First-principles data

substitutional silicon (Si_Al) near the interface in an amorphous Al2O3-on-InGa3Zn2O8 stack, both layers amorphous, within a-Al2O3, 0.3 Å beyond interface 2, first shell of 4 O
functional: TASK
remark: one site in one model; shallow levels aren't counted
most stable charge state over the full EF range of the a-InGa3Zn2O8 bandgap: 1 e